Simulation summary

- Zn3Al (P4/mmm), (110) surface, 9.8 Å film: mBEEF (remark: doubtful) work function 4.71 eV
- InAlAsSb (Pmmn), (100) surface, 17.5 Å film: DFT-LDA work function 4.29 eV
- Ir2B3(10-10) (P63/mmc), 10.7 Å thin film: HSE06 hybrid DFT work function 5.28 eV
- FeCoPt2 (I4/mmm), (100) surface, 3.8 Å film: HSE06 hybrid DFT work function 4.99 eV
- La5Ag4Cu(110) (P4/mmm), 10.4 Å thin film: r2SCAN+rVV10 work function 2.93 eV
- TiRhGe(11-20) (P63/mmc), 8.6 Å thin film: HSE06 hybrid DFT work function 4.38 eV
- Pd2Au8Ag (C2/m), (100) surface, 14.0 Å film: HSE06 hybrid DFT work function 4.85 eV
- Sc6RuGe2(10-10) (P-62m), 6.2 Å thin film: N12 work function 2.78 eV
- HfNb2C3 (P-3m1), (10-10) surface, 5.5 Å film: HSE06 hybrid DFT work function 4.32 eV
- TiVPtSe6 (Cm), free-standing 2D crystal, 1-layer-thick film: HSE06+D3(BJ) (remark: doubtful: the run may have ended in a false, metastable or unconverged electronic or spin state) work function 5.68 eV
- BaLaPd2P2(11-20) (P-3m1), 6.3 Å thin film: DFT (PBEsol) work function 3.46 eV
- ScPtAgIn, (110)-oriented slab, thickness ≈ 12 Å, Hg substituted for the outermost Ag: MS0 work function 4.27 eV